[rev-vdW-DF2//r2SCAN+rVV10] (10-14) CoCl2, reaction Co* + 2 Cl* + 2 NMe3(g) → Co vacancy + CoCl2(NMe3)2(g) at a top Co atom (originally bonded to 5 Cl), lateral cell area of 1.49 nm² (remark: not checked against measurements): overall reaction energy per removed atom = -0.28 eV
[hybrid DFT (HSE06)] zincblende InP, point defect As_P, μ_i = μ_i(pure element) for every species (remark: not checked against measurements): formation energy with the Fermi level at midgap = 0.03 eV, most stable charge state with the Fermi level at midgap = 0.00 e, E_f(q = 0, E_F = E_VBM) = 0.03 eV
[ωB97M-V//r2SCAN+rVV10 with a CCSD(T) cluster correction] amorphous SiO2 surface with 4.1 OH nm⁻², etch step (*O)3SiF + H(g) → (*O)2SiF• + *OH (H• breaking the Si-O back bond, from the O side), initial bond lengths at one Si site: Si–F 1.58 Å, Si–O 1.60, 1.61, 1.63 Å, cell area 1.45 nm² (remark: not checked against measurements; one patch of a glass that a learned potential made; one site of one small amorphous model; the reference surface relaxed to a lower form; the surface is metastable, as it has a lower form): reactant adsorption energy before reaction (negative means binding) = 0.00 eV, reaction energy referenced to the separated reactants = -0.10 eV
[scalar-relativistic r2SCAN] isolated Na⁰–Br⁰ atom pair, lowest electronic state found, relative to the separated-atom limit (remark: not checked against measurements): interaction energy at a separation of 1.1 Å = 43.72 eV, interaction energy at a separation of 1.2 Å = 30.07 eV, interaction energy at a separation of 1.3 Å = 20.74 eV, interaction energy at a separation of 1.4 Å = 13.94 eV, interaction energy at a separation of 1.5 Å = 8.814 eV, interaction energy at a separation of 1.6 Å = 4.964 eV
[ωB97M-V//ωB97X-D3(BJ)] gas-phase dissociative electron attachment e⁻ + Rh(acac)(C2H4)2 → Rh(C2H4)2⁻ + acac, acac: acetylacetonato (remark: not checked against measurements): thermodynamic threshold energy at 0 K = 2.72 eV
[r2SCAN+rVV10] bare m-HfO2(-111) surface, F atom (bonded to Hf of the surface) of reacted SiF4 (split into F3Si (on Hf and O) and F (on Hf)), 0.76 nm⁻² coverage (remark: other products may be lower): F–Hf(surf) bond length = 2.03 Å, vertical distance above the highest heavy atom of the adsorbate-free surface = 0.3 Å
[TASK on r2SCAN geometries] InAs (F-43m) with Zn on 1.56% of the In sites (2.8×10²⁰ cm⁻³), periodic array of neutral dopants, at the undoped r2SCAN+rVV10 lattice, no spin-orbit coupling (remark: the same calculation in HSE06 missed its lab check): shift of the absorption edge to higher energy = 0.239 eV, optical effective mass of the valence-band holes = 0.458 m0, unscreened plasma frequency = 0.915 eV
[LAK + Landauer transport] copper on the Ni sublattice at the Σ3 (111)[1-10] symmetric tilt grain boundary in NiAl with the CsCl structure, solute coverage of 7.04 nm⁻² (remark: the same calculation in r2SCAN missed its lab check on pure metals' clean boundaries; may not be converged): ΔRA relative to the clean boundary = 0.082 fΩ m², specific resistance = 0.800 fΩ m², mean probability of electron backscattering at the interface = 46.3 %, ballistic Landauer conductance per unit area = 0.5790 ×10¹⁵ S/m²